Simulation summary

r2SCAN gives tetragonal BeCdGe₂As₄ [I4̄] a basal-plane hole effective mass of 0.31 mₑ and a m_h* (∥ c) of 0.37 mₑ.
r2SCAN gives tetragonal Rb₃PdF₅ [P4/mbm] an energy offset between the first and second valence bands of 0.00 eV.